Computed values

Crystal & Space group & Functional & Remark & Result \\
\hline
NiRh14Ir & Amm2 & r2SCAN & - & N(EF) with SOC 1.25 per eV per atom; atomization energy per atom with SOC 5.26 eV per atom \\
V3Co4Zn & P4/mmm & r2SCAN & - & net magnetic moment μ 0.62 Bohr magnetons per atom \\
Ba₂SnSb₂ & Immm, no. 71 & r2SCAN+rVV10 & metallic, and in good metals electrons carry most of the heat & B/G ratio 1.79; longitudinal elastic wave velocity (vl) 3.37 km/s; transverse sound velocity 1.91 km/s; average acoustic velocity 2.12 km/s; Debye temperature TD 192 K; minimum phonon thermal conductivity 0.37 W/(m K) \\
Sc12ZnIn3 & P4/mmm & r2SCAN & - & mean Bader effective charge QB of Zn -2.34 e; mean Bader effective charge QB of In -2.43 e \\